DFT results

Formula; Symmetry; Method; Maximum on-site magnetic moment [μ_B]; μ0M [T]; Energy by which FM order is favored over the best competing order [meV per magnetic atom]
Cr2O4F; C2/c; DFT (PBE); 2.12; 0.00; -36